First-principles data

According to r²SCAN+rVV10, the band of the Mo-F stretch of F bonded to Mo (one mode per cell) at the reacting site after the step MoF6 → MoF5* + F* on bare Rh(111) (1.0 nm² cell) (remark: the product may have lower forms) has an average length of the stretching bonds of 1.838 Å and a Cartesian force constant of the bonded pair projected onto the bond axis of 26.0 eV/Å². At the DD-PBE0 on HSE06 geometries level, substitutional silicon on the gallium site adjacent to the arsenic vacancy in GaAs (charge +1, spin 1/2, about Cs symmetry, nucleus: Ga with 4 As at 2.44 to 2.49 Å, 4.04 Å from the atom with the most spin) (remark: this charge is never the stable one) shows a net unpaired spin inside the atomic Voronoi polyhedron of 0.025 electrons. At the PBEsol at r²SCAN's lattice level, substitutional tungsten on the hafnium site adjacent to the hydrogen interstitial in monoclinic HfO2 (P2_1/c, monoclinic) (charge 0, C1 symmetry, local vibrational mode: the highest of 3, mainly a stretch of W-H) shows a wave number within the harmonic approximation of 2043 cm⁻¹. At the RPBE//r²SCAN+rVV10 level, the ligand transfer Cl* + Si(CH3)3(NMe2) → NMe2* + SiCl(CH3)3, which hands NMe2 to a top Mg atom (originally bonded to 5 Cl) on MgCl2(10-14) (1.56 nm² cell) (remark: r2SCAN+rVV10 missed its lab check on barriers) shows an Ea from the adsorbed state of 2.18 eV, a transition state energy with respect to the separated reactants of 2.29 eV and a backward barrier from the adsorbed product state of 0.30 eV. At the rev-vdW-DF2 level, the reaction Ru(dmbd)(CO)3* → Ru(dmbd)(CO)2* + CO* on Ru(10-15) precovered with 11.8 H per nm² (1.69 nm² cell, dmbd: 2,3-dimethylbutadiene) (remark: this method missed its lab check on clean surfaces' barriers) shows a saddle-point energy with respect to the gaseous reactant of -2.63 eV. At the HISS level, an N vacancy with added H and F near the interface of Si3N4 on the polar faces of GaN (1.4 Å into the GaN from interface 1, the Ga face, (0001), of GaN against Si3N4) (remark: one site in one model; not checked against measurements) shows a passivation energy with atoms taken from or released to H2 and F2 molecules, EF at mid-gap of GaN (negative exothermic) of -4.55 eV and a passivation reaction energy (negative if exothermic) from HF (Fermi level at mid-gap of GaN) of -1.51 eV. According to r²SCAN ΔSCF on r²SCAN+rVV10 geometries, a Sb atom (in C2H7NSSb; bonded to N and S, and to O of the surface) of the adsorbed product of the step O-Sb(NMe2)2* + H2S → O-Sb(NMe2)(SH)* + HNMe2 (earlier: Sb(NMe2)3 binds at O-H and loses NMe2 as HNMe2) on silanol-terminated SiO2 (α-cristobalite, (101) face) with 4.9 single ≡Si–OH sites per nm² (coverage 0.61 per nm²) (remark: not checked against measurements; the product may have lower forms) has an initial-state part of the Sb 3d5/2 shift (relative to Sb bonded to 3 N in gaseous Sb(NMe2)3) of 1.69 eV. At the binary-encounter-Bethe (BEB) theory on G0W0 levels//ωB97X-D3(BJ) level, gaseous TaCl4(StBu) (name: (tert-butanethiolato)tetrachlorotantalum) (remark: not checked against measurements) shows a total electron ionization cross section at 70 eV of 33.7 Å², a total electron ionization cross section at 100 eV of 32.2 Å², a total electron ionization cross section at 200 eV of 24.9 Å², a total electron ionization cross section at 500 eV of 14.3 Å² and a total electron ionization cross section at 1000 eV of 8.56 Å².